First-principles data

Task: estimate the DFT (r2SCAN) result for tetragonal Nb2VW (space group P4/mmm, #123).
Answer: minimum Nb–V interatomic distance 2.78 Å and minimum Nb–W interatomic distance 2.78 Å